DFT results

amorphous Si3N4 with 4.3 F and 4.3 NH per nm², etch step (*N)SiF3 + HF(g) + HF(g) → *NH + HF(g) + SiF4(g) (HF breaking the last Si-N back bond, with a second HF as the proton's relay; once the site has reacted with 2 HF), at the Si that starts bonded to F at 1.57, F at 1.57, F at 1.58 and N at 1.68 Å, whose 1.68 Å bond breaks, 1.16 nm² cell | r2SCAN+rVV10 (remark: not checked against measurements; its edge-sharing tetrahedra may be unusually reactive; one patch of a glass that a learned potential made; one site of one small amorphous model; the reference surface relaxed to a lower form; the surface is metastable, as it has a lower form) | energy of reaction for infinitely separated reactants and products -0.42 eV | reaction energy from separated reactants to adsorbed products -1.20 eV | E_des (both gaseous products together) 0.79 eV
bixbyite In2O3, interstitial magnesium atom, charge +2, defect conc. 1E20 cm-3, w/o free-carrier scattering | r2SCAN + T-matrix and Boltzmann transport (remark: this method missed its lab check on dopants that give free carriers; the defect's scattering is probably a little low) | lattice thermal conductivity suppression (1 − κ_L/κ_L,0) at 300 K 14 % | added lattice thermal resistivity Δ(1/κ_L) at 300 K 12 m K/kW
GaN [P63mc], wurtzite structure, in shear on (10-10) along [-12-10], other stresses relaxed | r2SCAN | relative volume change at 1.4% shear strain 0.0 % | relative volume change at 3.5% shear strain 0.0 % | relative volume change at 7% shear strain -0.1 % | relative volume change at 10.5% shear strain -0.3 % | relative volume change at 14% shear strain -0.5 % | relative volume change at 17.5% shear strain -0.8 %
reaction H2* → 2 H* on Si-terminated MnP-type RhSi(011) (axes b < a < c) | rev-vdW-DF2 (remark: this method missed its lab check; DFT didn't follow the whole path) | forward barrier E_a,fwd, referenced to the adsorbed reactant 0.21 eV | E_TS relative to the gas-phase reactant 0.16 eV
amorphous SiO2 surface bearing 1.4 free OH groups per square nanometer, etch step (*O)3SiF + HCl(g) → (*O)2SiClF + *OH (HCl breaking the Si-O back bond), at the silicon atom that originally has one 1.58 Å Si-F bond and 1.62, 1.64 and 1.66 Å Si-O bonds, losing the 1.66 Å bond, 1.45 nm² per cell | r2SCAN+rVV10 (remark: one patch of a glass that a learned potential made; one site of one small amorphous model; the surface is metastable, as it has a lower form; charges from the smooth valence density) | transition-state Bader charge q of the reacting silicon atom 3.20 e | transition-state Bader charge q of the reacting oxygen atom -1.53 e | transition-state Bader charge q of the reacting chlorine atom -0.69 e | transition-state Bader charge q of the reacting hydrogen atom 0.64 e
surface-hydroxylated m-HfO2(-111) (2.3 OH_t and 2.3 OH_br per nm²), F atom (in ClF, which has no bond to the surface; bonded to Cl; accepting an H bond from O) of reacted ClF3 (split into ClF2 (on Hf) and F (on Hf)), coverage = 0.76/nm2 | PBEsol ΔSCF on r2SCAN+rVV10 geometries (remark: not checked against measurements; other products may be lower; less sure, as electrons probably drifted into a level that the hole pulls down) | chemical shift ΔE_b of the F 1s photoelectron line against its mean position for the different Cl-bonded F atoms in ClF3 vapour -2.86 eV
Si27C18O45H54 supercell representing low-k OSG (SiCOH) with 2 terminal methyls per 3 Si, reaction Si-O + HCl → Si-Cl + H-O of one molecule with one Si-O bond, for the bond with the lowest-energy transition state found | r2SCAN on r2SCAN+rVV10 geometries (remark: barely checked against measurements; the glass is a bond-switching model; probably about 0.2 eV too low, to judge by coupled cluster on molecules) | activation energy relative to the molecule's lowest-energy state next to the bond 0.97 eV
AlHCp adsorbed on Al/Rh-terminated RhAl(110) | rev-vdW-DF2 (remark: this method missed its lab check; some starts fell apart, so it may be short-lived) | ΔE_f (vs. Al(s), CH4(g), H2(g)) 3.75 eV
CHCHCH on the Si-terminated IrSi(011) surface (axes b < a < c) | rev-vdW-DF2 | minimum adsorbate–surface C–Si distance 1.85 Å | minimum adsorbate–surface C–Ir distance 2.19 Å | length of the longest C-H bond within the adsorbed species 1.10 Å | r_max(C–C), adsorbate-internal bonds 1.46 Å
amorphous InGaZnO4 (a-InGaZnO4), O atom (bonded to 2 In and 2 Zn at 1.91 to 2.28 Å), defect-free, melt-quenched sample 6 | r2SCAN (remark: such values missed their lab check; a learned potential made the glass) | ¹⁷O quadrupolar coupling constant C_Q -2.74 MHz | electric field gradient asymmetry parameter 0.61
gas-phase dissociation Te(SiMe3)Cl⁻ → TeCl + SiMe3⁻ | ωB97M-V//ωB97X-D3(BJ) (remark: not checked against measurements) | ΔE of dissociation at 0 K 3.72 eV
hydroxylated monoclinic ZrO2(-111), with 4.5 bridging OH per nm², tetrakis(dimethylamido)zirconium adsorbed on a full inhibitor layer of bis(dimethylamino)dimethylsilane (bound by SiMe2(NMe2)2 + H* → SiC4H12N* + C2H7N; 2.3 per nm²), 1.33 nm² cell, gas at 10 Pa | transition-state theory on r2SCAN+rVV10 (remark: not checked against measurements; the reference layer relaxed to a lower form; with estimated vibrations) | log10 θ_eq of the intact molecule at 250 °C, neglecting reactions -9.9
Sr-In-Pb compound Sr3In4Pb [Cmcm, orthorhombic], r2SCAN-relaxed structure, a < b < c | PBEsol + Boltzmann transport with a constant relaxation time (remark: the same calculation in r2SCAN missed its lab check on Hall coefficients for a constant mean free path; the mean Hall coefficient's sign depends on the scattering that is assumed; so anisotropic that a polycrystal's value can lie far from the mean) | ordinary Hall effect (OHE) coefficient in a weak a-axis magnetic field at 295 K (negative for electrons) -21.3 ×10⁻¹⁰ m³/C | ordinary R_H (B ∥ b, B → 0, 295 K) 22.8 ×10⁻¹⁰ m³/C | initial slope dρ_H/dB of the ordinary Hall resistivity at 295 K for B ∥ c (negative if electron-like) 48.6 ×10⁻¹⁰ m³/C | directionally averaged low-field Hall coefficient R_0 at T = 295 K 16.7 ×10⁻¹⁰ m³/C
free pair of neutral rhenium and gold atoms, gold projectile, rhenium target at rest, energies in the laboratory system, classical scattering by the repulsive branch of the lowest state identified | scalar-relativistic r2SCAN (remark: not checked against measurements) | nuclear stopping cross section at 206 eV 568 eV Å² | nuclear stopping cross section at 617 eV 1140 eV Å² | nuclear stopping cross section at 2058 eV 2300 eV Å² | nuclear stopping cross section at 6173 eV 4070 eV Å²
NiAs-type NiBi [P63/mmc, hexagonal], orientation-averaged, single crystal, diffuse surface scattering (p = 0) | PBEsol + a Boltzmann size-effect model (remark: not checked against measurements; its bulk resistivity comes from a calculation that missed its lab check) | ρ(295 K) of a square wire, w = h = 5 nm 27.7 μΩ cm | ρ(295 K) of a square wire, w = h = 10 nm 18.6 μΩ cm | ρ(295 K) of a square wire, w = h = 20 nm 13.9 μΩ cm | ρ(295 K) of a square wire, w = h = 50 nm 11.2 μΩ cm
the gas-phase dissociative ionization e⁻ + ZnMe2(thf) → ZnMe(thf) + CH3⁺ + 2 e⁻, thf: tetrahydrofuran | ωB97M-V//ωB97X-D3(BJ) (remark: not checked against measurements) | 0 K thermochemical threshold energy 12.98 eV
N in place of one Al atom in the top plane of the Al(111) surface, N relaxes off the site | r2SCAN+rVV10 on rescaled rev-vdW-DF2 geometries (remark: the same calculation in rev-vdW-DF2 missed its lab check on pure metals; in this small cell a structure with slid planes lies lower) | formation energy of substitutional N at the Al site relative to NH3(g) − 3/2 H2(g) and Al(s) 1.19 eV | solute segregation energy (zero at the corresponding site 4.7 Å deep, negative where this site is more stable) 0.05 eV
amorphous GeO2, reaction Ge-O + H2O → Ge-OH + H-O of one molecule with one Ge-O bond, at one 1.75 Å bond picked as typical, with the attacked Ge bonded to 4 O, and the leaving O to 2 Ge at an angle of 122° to the bond | r2SCAN+rVV10 (remark: barely checked against measurements; a learned potential made the glass; other bonds change too; probably about 0.2 eV too low, to judge by coupled cluster on molecules; includes the molecule's move from another atom, where it may react more easily; the attacked bond doesn't fully break) | activation energy relative to the molecule's lowest-energy state next to the bond 1.36 eV
I2 on an otherwise clean Cu(111) surface, coverage 1.14 per nm², reacted: split into 2 × I (on Cu), 1 I-I bond opened | rev-vdW-DF2 | shortest I-Cu bond length between adsorbate and surface 2.68 Å
Al0.75Sc0.25N in the flat-layer P6_3/mmc-type hexagonal structure (planarity imposed), 8.33% of cation sites occupied by Ga, unstressed, disorder represented by a single Al32Sc12Ga4N48 quasirandom cell | r2SCAN+rVV10 | ECN of N 4.5 | d_mean(N), bond length 1.999 Å
gas-phase reaction VMe4 + H2O → VMe3(OH) + CH4 | transition-state theory on r2SCAN-D4//PBE0-D3(BJ) (remark: not checked against measurements; the barrier from the reactants' complex may be much higher) | log10(k′/s⁻¹), with k′ the pseudo-first-order rate constant at 100 Pa co-reactant and 200 °C 0.4 | log10(k′/s⁻¹), with k′ the pseudo-first-order rate constant at 100 Pa co-reactant and 300 °C 0.7 | log10(k′/s⁻¹), with k′ the pseudo-first-order rate constant at 100 Pa co-reactant and 400 °C 1.0
Si0.5Ge0.5(100)-(2×1) slab with every dimer atom bonded to a single Cl, etch step (*Ge)2GeCl2 + HCl(g) → (*Ge)GeCl3 + *GeH (HCl breaking the Ge-Ge back bond; once the site has reacted with 1 Cl2), at a site where one Ge atom starts bonded to Cl at 2.14, Cl at 2.25, Ge at 2.43, Ge at 2.53 Å, 1.22 nm² cell | transition-state theory on HSE06-D3(BJ)//r2SCAN+rVV10 with a CCSD(T) cluster correction (remark: r2SCAN+rVV10 missed its lab check on barriers; includes the strain of a crowded layer; one random arrangement of the alloy) | log10 of the rate of passing over the activation barrier in s⁻¹ per available site, gas reactant at 1 Torr, 25 °C -19.4 | log10 of the rate of passing over the activation barrier in s⁻¹ per available site, gas reactant at 1 Torr, 250 °C -9.6 | log10 of the rate of passing over the activation barrier in s⁻¹ per available site, gas reactant at 1 Torr, 600 °C -4.2 | log10 k_ads→TS (s⁻¹) at 25 °C, adsorbed state as reactant -13.9 | log10 k_ads→TS (s⁻¹) at 250 °C, adsorbed state as reactant -2.7
polar orthorhombic (Pca21) HfO2 with Al on 6.25% of the cation sites and Ta on 6.25% of the cation sites, zero external stress, one Hf28Al2Ta2O64 SQS supercell, one domain, index 1 for the long axis and 3 for the polar axis, pointing along P relative to fluorite | PBEsol (remark: not checked against measurements) | piezoelectric coefficient d33 -2.0 pm/V | piezoelectric coefficient d31 -5.5 pm/V | piezoelectric coefficient d32 -1.6 pm/V | piezoelectric coefficient d15 -4.9 pm/V | piezoelectric coefficient d24 8.5 pm/V | thin-film piezoelectric coefficient d33,f along c, substrate-clamped -3.90 pm/V
O_i defect in amorphous Ga-Zn oxide, cation ratio Ga:Zn = 5:1, at a site where it rests at charge 0 as a peroxide ion, with O bonded to Ga at 1.87 Å, and O bonded to Ga at 1.87 Å, Ga at 2.11 Å, Fermi level at the conduction band minimum, against ½O2 | DD-PBE0 (remark: a learned potential made the glass; not checked against measurements, and a related check on crystals missed; one site in one model) | ΔE_f (charge 0) 1.31 eV
gas-phase dissociative electron attachment e⁻ + InEt3 → InEt2⁻ + C2H5 | B2GP-PLYP-D3(BJ)//ωB97X-D3(BJ) (remark: not checked against measurements) | 0 K thermochemical threshold energy 1.13 eV
amorphous Al2O3 with 7.2 OH/nm², reaction O-H* + GaCl3 → O-GaCl2* + HCl at a full inhibitor layer of (dimethylamino)trimethylsilane (bound by SiMe3(NMe2) + H* → SiC3H9* + C2H7N; 2.7 per nm²), supercell area of 1.11 nm² | HSE06-D3(BJ)//r2SCAN+rVV10 (remark: not checked against measurements; one patch of a glass that a learned potential made; the slab has a lower form) | transition-state energy relative to the separated reactants -0.14 eV | activation barrier from the adsorbed state 1.23 eV | ΔE‡ shift of the TS level by the inhibitor (inhibited − uninhibited, best site on each) 0.84 eV | reaction energy with the products still adsorbed, referenced to the separated reactants -0.59 eV | reaction energy including product desorption, relative to the separated reactants -0.25 eV
amorphous oxide with a metal composition of In:Ga:Zn = 3:1:2, O atom (neighbours In at 2.08 Å (which has 6 O), In at 2.10 Å (5 O), In at 2.10 Å (5 O)), defect-free, melt-quenched sample 4 | r2SCAN (remark: not checked against measurements; a learned potential made the glass) | initial-state O 1s core-level shift (CLS) from the mean O binding energy in the defect-free film -0.68 eV
dissociative ionization of gaseous RuH2Cl by electron impact to give rearranged RuH2⁺, neutral Cl and 2 outgoing electrons | CCSD(T)//ωB97X-D3(BJ) (remark: not checked against measurements; a species has a lower, rearranged form) | 0 K thermochemical threshold energy 10.82 eV
2×1-reconstructed Si(100) with both atoms of each dimer terminated by one H apiece, reaction Si-H* + SiCl4 → Si-Cl* + SiHCl3, surface cell area 1.18 nm², p = 10 Pa | transition-state theory on ωB97M-V//r2SCAN+rVV10 (remark: r2SCAN+rVV10 missed its lab check on sticking probabilities) | log₁₀ of the net reaction rate per surface site (s⁻¹) at 150 °C, side reactions ignored -16.9 | log₁₀ of the net reaction rate per surface site (s⁻¹) at 250 °C, side reactions ignored -13.6 | log₁₀ of the net reaction rate per surface site (s⁻¹) at 350 °C, side reactions ignored -11.3 | log₁₀ of the net reaction rate per surface site (s⁻¹) at 450 °C, side reactions ignored -9.7
the reaction cyclo[CH2CH2CHCHCH]* → CpH* + H* on Ru(10-15) | harmonic transition-state theory on rev-vdW-DF2 (remark: this method missed its lab check on barriers) | log10 k_f(200 °C) in s⁻¹ 12.3 | log10 k_f(300 °C) in s⁻¹ 12.3 | log10 k_f(400 °C) in s⁻¹ 12.4 | log10 of the site-normalized backward rate constant in s⁻¹ at unit coverages, 300 °C 7.1
zircon-type HfSiO4, vacant oxygen site, charge -3, spin 1/2, about Cs symmetry, nucleus: O with 1 Si at 1.78 Å and 2 Hf at 2.05 to 2.17 Å, 3.79 Å from the atom with the most spin, mean of 2 alike | HSE06 (remark: the state is in doubt) | ¹⁷O A_iso -21.8 MHz | ¹⁷O anisotropic hfi parameter (A∥ − a)/2 -1.58 MHz | C_Q(¹⁷O) 2.53 MHz | asymmetry parameter η 0.79 | N↑ − N↓ in the atom's Voronoi cell 0.015 electrons | integrated s spin density inside the atomic PAW sphere 0.002 electrons
rock-salt MgO, fluorine substituting for oxygen neighboring a vacant magnesium site, most stable geometry for each charge state | HSEsol (remark: not checked against measurements) | relaxation volume ΔV_rel of the 0 charge state 1.6 Å^3